| crystal | space group | system | theory | result |
|---|---|---|---|---|
| hexagonal Co | P63/mmc, no. 194 | compressed along the [10-10] axis, cell otherwise free to relax | GGA-PBEsol | μ_tot per 2-atom cell (8.4% compressive strain) 3.19 μB; μ_tot per 2-atom cell (9% compressive strain) 3.21 μB; μ_tot per 2-atom cell (9.2% compressive strain) 3.22 μB; μ_tot per 2-atom cell (9.5% compressive strain) 3.23 μB; μ_tot per 2-atom cell (10% compressive strain) 3.29 μB |
| GaN | P63mc, no. 186 | ordered Fe-for-Ga substitution (1 per 8 Ga sites), wurtzite, charge-neutral Ga7FeN8 supercell, space group P3m1, uniaxial tension along [0001], other stress components relaxed | r²SCAN | total magnetic moment of the 16-atom cell at a tensile strain of 0% 5 μB; total magnetic moment of the 16-atom cell at a tensile strain of 1% 5 μB; total magnetic moment of the 16-atom cell at a tensile strain of 2.5% 5 μB; total magnetic moment of the 16-atom cell at a tensile strain of 5% 5 μB; total magnetic moment of the 16-atom cell at a tensile strain of 7.5% 5 μB; total magnetic moment of the 16-atom cell at a tensile strain of 10% 5 μB |
| AlN | P63mc | ordered alloy with Mn on 1 of 8 Al sites, wurtzite structure, neutral Al7MnN8 cell of symmetry P3m1, in shear on (10-10) along [-12-10], other stresses relaxed | r²SCAN | total magnetization per 16-atom cell under 0% shear strain 4 μB; total magnetization per 16-atom cell under 1.4% shear strain 4 μB; total magnetization per 16-atom cell under 3.5% shear strain 4 μB; total magnetization per 16-atom cell under 7% shear strain 4 μB; total magnetization per 16-atom cell under 10.5% shear strain 4 μB; total magnetization per 16-atom cell under 14% shear strain 4 μB |